| Crystal | Space group | Theory | Result |
|---|---|---|---|
| red bronze Mo₃KO₉ | - | r2SCAN+U | principal component of the electric field gradient at the potassium site -1.16 ×10²¹ V/m²; η of the EFG at K 0.40; K NQCC (absolute value) 1.69 MHz; position of the highest-frequency peak in the potassium NQR spectrum 0.869 MHz |
| Sn₆SbTe₃S₂ | C2/m, no. 12 | r2SCAN+rVV10 | nearest-neighbour Sn–S distance 2.87 Å; nearest-neighbour Sn–Sb distance 3.02 Å; nearest-neighbour Sn–Te distance 3.08 Å |
| PuSrKCl₆ | P3̄1c, no. 163 | r2SCAN+U | magnetisation μ_0M 0.19 T |
| La2Rh4AuSb3 | P-4m2 | r2SCAN | mean imaginary part of the interband dielectric function from 800 to 2500 nm 32 |